Computed values

- wurtzite AlN [P63mc], Y on Al's site next to Zr on Al's site, charge 0, spin 1/2, about Cs symmetry, nucleus: Al with 4 N at 1.84 to 1.90 Å, 5.59 Å from the atom with the most spin, mean of 2 alike: DD-PBE0 on HSE06 geometries ²⁷Al nuclear quadrupole coupling constant (NQCC) 3.36 MHz, N↑ − N↓ in the atom's Voronoi cell 0.001 electrons